Crystal, Symmetry, Case, Method, Computed band gap [eV]
ordered Cd0.5Zn0.5SnBi2, I-4, P = 4.5 GPa, HLE17, 0.0
SrLa2S2F4, I4/mmm, "+1% (001) biaxial strain, out-of-plane dimension fixed", GW (G0W0 from HSE06), 3.7
GeSi2, Imma, +0.5% uniaxial strain along [010], r²SCAN0, 1.8
Pd3Ir3GeSi2, P-6, -, HSE06, 0.0
strontium calcium cadmium selenide SrCa4CdSe6, C2/m, (010) in-plane biaxial strain of -3.6%, HSE06, 2.9
Li6NO5I, F-43m, -, HSE06, 5.9
Ba2ZnWO6, Fm-3m, +1.2% biaxial strain in the (110) plane, HSE06, 4.5
In-Y-Al compound InYAl4, P-3m1, -, r²SCAN, 0.0
ordered Mg0.5Zn0.5Se, P-4m2, -, GW (G0W0 from HSE06), 3.6
HfW3C2As2, P3m1, constrained to the HfTa3C2As2 lattice, HSEsol+SOC, 0.0
LaBrI2, Cmcm, (010) in-plane biaxial strain of +1.5%, rVV10, 2.2
strontium cadmium bismuth antimonide Sr2CdBiSb, Cmc21, -, PBEsol, 0.2
magnesium tungsten nitride MgWN2, P63mc, -, r²SCAN+SOC, 0.4
ordered GaP0.4As0.4Sb0.2, R3m, -, SCAN+rVV10, 0.0
ordered MgGe0.5Si0.5P2, I-4, -, SCAN0, 2.9
ordered AlP0.2Sb0.8, I-4, (001) in-plane biaxial strain of +2.4%, HSE06, 1.6
manganese gallium germanide MnGaGe, Fmmm, -, HSE12s, 0.0
Cd4Zn2Se5Te, P3m1, -, WC, 0.0
Mn-Fe-Al compound MnFe2Al3, P4/mmm, P = 12 GPa, HSE06, 0.0
Mg2ZnN2, I4/mmm, -, HISS+SOC, 1.7
ordered AgAuSe0.25S0.75, Cm, -, HSE06, 1.5
MgRh5, P-62m, +1% biaxial strain in the (0001) plane, HSE03, 0.0
LiGaSSe, I212121, (010) in-plane biaxial strain of -1%, HSE06, 3.7
InTaO4, P21/c, -, r²SCAN+D3(BJ)-ATM, 4.1
calcium lanthanum nitride Ca2LaN2, C2/m, -, HSE12s, 0.0
Ir5Ni, P4/mmm, -1% biaxial strain in the (110) plane, HSE12, 0.0
Li2GeMoN4, I-4, +1% biaxial strain in the (001) plane, HSE06, 2.8
carbon dioxide (CO2), C2, -, HSE06, 9.9
BiSbSTe2, Cm, -, HSE06+D3(BJ), 0.8
ordered RbCl0.25Br0.75, Pm-3m, "+2.4% strain along [110], no Poisson relaxation", DD-RSH-CAM, 7.8
lithium silver lead iodide LiAgPb2I6, R3, -, r²SCAN+SOC, 1.8
rubidium tin phosphide RbSnP, R3m, constrained to the KSnP lattice, HSE06, 1.4